DFT results

- Sc$_4$STe$_5$ (1 0 0) [C2/m], 8.4 Å thick film: MS-B86bl workfunction 4.71 eV
- SrCaAg (1 1 0) [I4mm], 10.7 Å thick film: SCAN workfunction 2.71 eV
- Ti$_5$Ru$_6$Al [Immm], neutral carbon in an interstitial position, 24-atom supercell, referenced to the pure elements: BEEF-vdW (remark: doubtful: it includes the strain energy of another functional's geometry) E$_f$ 2.17 eV
- LuMn2C2 [Fddd]: MACE-MPA-0 (machine-learned potential) E$_{form}$ -0.39 eV/atom
- KCdFCl$_2$ [P2$_1$/m]: HSE06 V/N 26.7 Å^3/atom
- HfNb$_3$CN$_2$ [Imm2]: r2SCAN E$_{form}$ -1.11 eV/atom
- HMnCl$_3$, copper atom occupying a manganese lattice site in a sheet, 1/6 substitution: PBEsol (remark: not the ground state) net magnetic moment of the simulation cell (spin only) 24 Bohr magnetons, maximum local spin moment 4.361 Bohr magnetons
- Fe2Co2Al7 [C2/m], (010) surface, 3.7 Å film: r2SCAN total magnetic moment per atom 0.75 μB per atom
- Fe$_2$Pd$_9$Bi [P4/mmm], platinum atom occupying a palladium lattice site (site 2 of 4), 1/18 substitution: r2SCAN (remark: doubtful: it includes the strain energy of another functional's geometry) substitution energy E$_{sub}$ -0.24 eV
- Zr$_2$Si$_2$TeSe [P4mm]: PBEsol bulk modulus B$_0$ 91 GPa
- Nb2WGe2 [P4/mbm]: HSE06 computed band-gap energy 0.00 eV
- SbSe$_2$ [C2/m]: r²SCAN+D3(BJ) E$_{form}$ -0.24 eV/atom